Compound & Case & Functional & Remark & Energy (enthalpy) relative to Ab Bc stacking [meV per unit cell] & d$_{int}$ (distance between the layers' facing atomic planes) [angstrom] & Electrostatic potential of the top vacuum region relative to the bottom one [mV] \\
\hline
parallel bilayer of BN with its upper layer shifted 1/6 of the cell's long diagonal from Ab Ab stacking & under a vertical pressure of 1 GPa, sites lettered from the bottom, anions in capitals, Ab Bc is at 1/3 & r2SCAN+rVV10 & not checked against measurements & 20.22 & 3.344 & 35.0 \\